DFT results

DFT-r2SCAN run on interstitial C near the interface of SiO2 on the polar faces of 4H-SiC (model 3), 0.6 Å into the amorphous SiO2 from interface 2, the C face, (000-1), of 4H-SiC against SiO2, bonded to 1 C + 1 O at charge +2, bonded to 1 C + 1 H + 2 Si at charge -2 (remark: one site in one model; shallow levels aren't counted; includes a wider rearrangement of the stack; the defect moves or rebonds away from this site) finished: stable charge state in the p-type limit (EF at the top of the 4H-SiC valence band) = 1 e, equilibrium charge state at EF = EC in 4H-SiC = -1 e